{"formula": "MgPd₇Sb₂", "sg": "I4/mmm, #139", "xc": "r²SCAN", "interband contribution to ε2 at 0.5 eV": 88, "interband contribution to ε2 at 0.75 eV": 40, "interband contribution to ε2 at 1 eV": 23, "interband contribution to ε2 at 1.25 eV": 23, "interband contribution to ε2 at 1.5 eV": 28, "interband contribution to ε2 at 2 eV": 19}
{"formula": "Zr₃Mn₂Fe", "sg": "P4/mmm, #123", "xc": "r²SCAN", "interband contribution to ε2 at 0.5 eV": 63, "interband contribution to ε2 at 0.75 eV": 33, "interband contribution to ε2 at 1 eV": 21, "interband contribution to ε2 at 1.25 eV": 19, "interband contribution to ε2 at 1.5 eV": 17, "interband contribution to ε2 at 2 eV": 13}
{"formula": "SrZn₂Ge₂", "sg": "P4/nmm, #129", "xc": "r²SCAN", "interband contribution to ε2 at 3 eV": 20, "interband contribution to ε2 at 5 eV": 7.1}
{"formula": "Ta₂Nb₃Ru₃", "sg": "R3m, #160", "xc": "r²SCAN", "interband contribution to ε2 at 0.5 eV": 58, "interband contribution to ε2 at 0.75 eV": 41, "interband contribution to ε2 at 1 eV": 42, "interband contribution to ε2 at 1.25 eV": 42, "interband contribution to ε2 at 1.5 eV": 45, "interband contribution to ε2 at 2 eV": 41}
{"formula": "Mn₂NbSi", "sg": "Fm3̄m, #225", "xc": "r²SCAN", "interband contribution to ε2 at 0.5 eV": 47, "interband contribution to ε2 at 0.75 eV": 35, "interband contribution to ε2 at 1 eV": 30, "interband contribution to ε2 at 1.25 eV": 25, "interband contribution to ε2 at 1.5 eV": 21, "interband contribution to ε2 at 2 eV": 17}
{"formula": "La₄Rh₈P₉", "sg": "Cmcm, #63", "xc": "r²SCAN", "interband contribution to ε2 at 3 eV": 13, "interband contribution to ε2 at 5 eV": 9.1}
{"formula": "Ta₂NbIr", "sg": "Fm3̄m, #225", "xc": "r²SCAN", "interband contribution to ε2 at 0.5 eV": 36, "interband contribution to ε2 at 0.75 eV": 53, "interband contribution to ε2 at 1 eV": 52, "interband contribution to ε2 at 1.25 eV": 70, "interband contribution to ε2 at 1.5 eV": 47, "interband contribution to ε2 at 2 eV": 43}
{"formula": "AgTe₅", "sg": "Cm, #8", "xc": "r²SCAN+rVV10", "interband contribution to ε2 at 3 eV": 16, "interband contribution to ε2 at 5 eV": 4.6}
{"formula": "HfNb₃", "sg": "Cmcm, #63", "xc": "r²SCAN", "interband contribution to ε2 at 0.5 eV": 149, "interband contribution to ε2 at 0.75 eV": 83, "interband contribution to ε2 at 1 eV": 49, "interband contribution to ε2 at 1.25 eV": 31, "interband contribution to ε2 at 1.5 eV": 21, "interband contribution to ε2 at 2 eV": 13}
{"formula": "V₆Mo₅Ir", "sg": "Immm, #71", "xc": "r²SCAN", "interband contribution to ε2 at 3 eV": 25, "interband contribution to ε2 at 5 eV": 13}
{"formula": "Cu₄Ag₃", "sg": "I4/mmm, #139", "xc": "r²SCAN", "interband contribution to ε2 at 3 eV": 4.6, "interband contribution to ε2 at 5 eV": 4.7}
{"formula": "Y₂InAl", "sg": "Amm2, #38", "xc": "r²SCAN", "interband contribution to ε2 at 0.5 eV": 34, "interband contribution to ε2 at 0.75 eV": 29, "interband contribution to ε2 at 1 eV": 20, "interband contribution to ε2 at 1.25 eV": 22, "interband contribution to ε2 at 1.5 eV": 18, "interband contribution to ε2 at 2 eV": 12}
{"formula": "SrRh₆P₄", "sg": "P6̄m2, #187", "xc": "r²SCAN", "interband contribution to ε2 at 3 eV": 14, "interband contribution to ε2 at 5 eV": 8.4}
{"formula": "TaPd₂Au₂", "sg": "C2/m, #12", "xc": "r²SCAN", "interband contribution to ε2 at 0.5 eV": 16, "interband contribution to ε2 at 0.75 eV": 19, "interband contribution to ε2 at 1 eV": 21, "interband contribution to ε2 at 1.25 eV": 31, "interband contribution to ε2 at 1.5 eV": 34, "interband contribution to ε2 at 2 eV": 26}
{"formula": "MnAlP", "sg": "Pnma, #62", "xc": "r²SCAN", "interband contribution to ε2 at 0.5 eV": 17, "interband contribution to ε2 at 0.75 eV": 28, "interband contribution to ε2 at 1 eV": 32, "interband contribution to ε2 at 1.25 eV": 27, "interband contribution to ε2 at 1.5 eV": 24, "interband contribution to ε2 at 2 eV": 26}
{"formula": "MgTi₄InC₂", "sg": "P6̄m2, #187", "xc": "r²SCAN", "interband contribution to ε2 at 3 eV": 14, "interband contribution to ε2 at 5 eV": 10}
{"formula": "Mg4Au2In", "sg": "R-3m", "xc": "r²SCAN", "interband contribution to ε2 at 0.5 eV": 76, "interband contribution to ε2 at 0.75 eV": 58, "interband contribution to ε2 at 1 eV": 43, "interband contribution to ε2 at 1.25 eV": 30, "interband contribution to ε2 at 1.5 eV": 24, "interband contribution to ε2 at 2 eV": 25}
{"formula": "Ni₂PtGe", "sg": "Cmcm, #63", "xc": "r²SCAN", "interband contribution to ε2 at 3 eV": 10, "interband contribution to ε2 at 5 eV": 8.3}
{"formula": "LaNbSn", "sg": "P4/nmm, #129", "xc": "r²SCAN", "interband contribution to ε2 at 0.5 eV": 18, "interband contribution to ε2 at 0.75 eV": 16, "interband contribution to ε2 at 1 eV": 16, "interband contribution to ε2 at 1.25 eV": 20, "interband contribution to ε2 at 1.5 eV": 22, "interband contribution to ε2 at 2 eV": 22}
{"formula": "Zr3Ru", "sg": "Immm", "xc": "r²SCAN", "interband contribution to ε2 at 0.5 eV": 58, "interband contribution to ε2 at 0.75 eV": 44, "interband contribution to ε2 at 1 eV": 41, "interband contribution to ε2 at 1.25 eV": 33, "interband contribution to ε2 at 1.5 eV": 29, "interband contribution to ε2 at 2 eV": 26}
{"formula": "Ni₂CuAuZn₄", "sg": "R3̄m, #166", "xc": "r²SCAN", "interband contribution to ε2 at 3 eV": 11, "interband contribution to ε2 at 5 eV": 7.2}
{"formula": "BaCuZn", "sg": "C2/m, #12", "xc": "r²SCAN", "interband contribution to ε2 at 3 eV": 8.8, "interband contribution to ε2 at 5 eV": 3.6}
{"formula": "Ni8GaB2", "sg": "C2/m", "xc": "r²SCAN", "interband contribution to ε2 at 0.5 eV": 117, "interband contribution to ε2 at 0.75 eV": 68, "interband contribution to ε2 at 1 eV": 45, "interband contribution to ε2 at 1.25 eV": 33, "interband contribution to ε2 at 1.5 eV": 26, "interband contribution to ε2 at 2 eV": 17}
{"formula": "Ge₂SbS₃", "sg": "P2₁/m, #11", "xc": "r²SCAN+rVV10", "interband contribution to ε2 at 3 eV": 12, "interband contribution to ε2 at 5 eV": 12}